DFT results

At the mBJ level, the Nb_Hf defect (site 1 of 2) in Hf3ZrO8 (space group No. 38) (1/6 substitution) shows a theoretical maximum bandgap in the neighbourhood of the Fermi energy of 3.135 eV and a theoretical occupied-unoccupied gap of 1.161 eV.
At the GGA-PBE level, the neutral V_Cd defect in cadmium sulfide (space group No. 119) (+2% biaxial strain in the (001) plane, 32-atom supercell) shows an average outward relaxation of the first-neighbor shell around the defect of -0.016 Å and a largest displacement of a host atom of 0.071 Å.
According to GGA-PBEsol, the (100) face of SnSi3 (space group No. 10) (11.4 Å film with H-terminated surfaces) has an E_vac − E_VBM of 4.44 eV.
According to GGA-PBE, the Zn_Ga defect (next to 3 As and 1 P) in In2Ga4PAs5 (space group No. 25) (1/8 substitution) (remark: doubtful: it includes the strain energy of another functional's geometry) has a substitutional energy of 0.66 eV.
According to MACE-MPA-0 (machine-learned potential), Pd2PtNi12 (space group No. 12) has a formation energy per atom of 0.05 eV atom⁻¹.
According to GGA-PBEsol, Ba2ZrSnO6 (space group P4/mmm) has a mean atomic volume of 14.3 Å3/atom.
According to WC, the (10-10) face of wurtzite cadmium telluride (t_film = 11.9 Å) (remark: doubtful: it includes the strain energy of another functional's geometry) has a surface energy per unit area of 0.31 J m-2.
At the WC level, the (11-20) face of Ga2AlAs3 (space group No. 156) (t_film = 8.0 Å) shows an E_vac − E_VBM of 5.05 eV.
According to TPSS, the neutral N_i defect in Ta4N5 (space group No. 87) (in the tantalum-rich limit, using a cell of 36 atoms) (remark: doubtful: it includes the strain energy of another functional's geometry) has an E_f of 4.38 eV.
At the GGA-PBE level, the (11-20) face of WC-type vanadium nitride (space group No. 187) (t_film = 8.2 Å) shows a DOS within ~0.2 eV of EF of 0.656 states/eV per atom.
At the GGA-PBEsol level, the neutral V_F defect in CsBe2BO3F2 (space group No. 155) (36-atom cell, μi = μi(pure element)) shows an E_f of 6.66 eV.
According to GGA-PBEsol, the (100) surface of stishovite (SiO2) (space group P42/mnm) (6.3 Å film) has an E_vac − E_VBM of 8.75 eV. In the lab, SiO2 (amorphous) shows an ionisation energy of 9.4 eV.
According to PW91, GaVC2 (space group No. 186) has an electron band mass of 0.63 m₀.
According to GGA-PBEsol, InGa2PSb2 (space group No. 44) has a mean atomic volume of 27.4 Å3/atom.
According to LDA, the neutral C_i defect in Ti3MoAl8 (space group No. 38) (36 atoms/cell) has a DOS within ~0.4 eV of EF of 0.563 states/eV per atom.
According to HSE, the (11-20) surface of Al5P3As2 (space group R3m) (7.9 Å film) has a theoretical minimum direct energy gap of 2.221 eV.
At the r²SCAN+D3(BJ) level, aluminum monoselenide (space group No. 12) shows an electron band mass of 0.44 m₀.
According to GGA-PBE, TaW2Si6 (space group No. 12) has a unit-cell parameter a of 8.605 Å, a unit-cell edge length b of 3.241 Å and a cell length c of 9.770 Å.
At the GGA-PBE level, Nb2W2CN3 (space group No. 6) shows a DOS within ~0.4 eV of EF of 0.223 states/eV per atom.
At the HSE03 level, the (010) face of Sc2TiSiO7 (space group No. 8) (t_film = 8.7 Å) shows a theoretical energy gap of 5.43 eV.
At the HSE06@PBE level, the (11-20) surface of Pb2SSe (space group R3m) (6.3 Å film) shows an electron affinity of 3.87 eV.
According to HSE, CaRh2O4 (space group No. 227) has a theoretical energy gap of 3.14 eV.
According to LDA, TiTa3NbC5 (space group No. 44) (remark: doubtful: it includes the strain energy of another functional's geometry) has a formation energy per atom of -0.79 eV atom⁻¹.
At the rev-vdW-DF2 level, the As_Ge defect in diamond-cubic germanium (3.12% As doping) shows a DOS within ~0.4 eV of EF of 0.160 states/eV per atom.
According to GGA-PBEsol, the (100) surface of HfW (space group Cmmm) (6.7 Å film) has a work function Φ of 3.67 eV.
At the r²SCAN+rVV10 level, a two-dimensional structure of lead selenide (space group No. 63) (3-layer slab) shows an E_vac − E_VBM of 4.57 eV.
At the MACE-MPA-0 (machine-learned potential) level, La4HfZr3O14 (space group No. 166) shows a formation energy per atom of -3.68 eV atom⁻¹.
According to GGA-PBE, the (110) face of LiPd2Cu (space group No. 225) (t_film = 6.4 Å) (remark: doubtful) has a DOS within ~0.2 eV of EF of 0.546 states/eV per atom.
According to PET-OMat-S+D3(BJ) (machine-learned potential), HfSi2C3 (space group No. 36) has a mean atomic volume of 11.7 Å3/atom.
According to GGA-PBEsol, the neutral V_Te defect (next to 4 Ce and 1 La) in CeLaSb2Te2 (space group No. 99) (24 atoms/cell) has a largest single-site spin moment (m_max) of 0.731 μB.
According to GGA-PBE, the (001) face of titanium dioxide (space group No. 62) (t_film = 4.5 Å) has an electron affinity of 4.12 eV. When TiO2 (phase not stated) is measured, the electron affinity is 4.1 eV.
According to PET-OMAD-S (machine-learned potential), the (11-20) face of PtCoOSe (space group No. 160) (t_film = 6.3 Å) has a surface energy per unit area of 0.84 J m-2.